Simulation summary

[r2SCAN] Li4FeNbPo2O12 [P1]: computed band gap with SOC = 0.72 eV
[r2SCAN] HfCo4Al [F-43m]: computed band gap with SOC = 0.00 eV
[HSE06] Sr2Pd3SnAs4 [P-4m2]: computed band gap with SOC = 0.00 eV
[r2SCAN] CrNi15Sb4 [P4/mmm]: computed band gap with SOC = 0.00 eV
[r2SCAN] Ag4TeF10 [I4/m]: computed band gap with SOC = 0.00 eV
[r2SCAN+rVV10] Pu3Cl7F [Cm]: computed band gap with SOC = 0.00 eV
[r2SCAN] NiAu14In [Amm2]: computed band gap with SOC = 0.00 eV
[r2SCAN] Y2TiIr4Ga3 [P-4m2]: computed band gap with SOC = 0.00 eV
[r2SCAN+rVV10] Na2Ag2HfTe4 [C2/m]: computed band gap with SOC = 0.00 eV
[r2SCAN] Li2Mg2NiIrSn2 [P-4m2]: computed band gap with SOC = 0.00 eV
[r2SCAN] Ti3Ta2Nb2 [C2/m]: computed band gap with SOC = 0.00 eV
[r2SCAN] Zr2Rh5Ir [Pbam]: computed band gap with SOC = 0.00 eV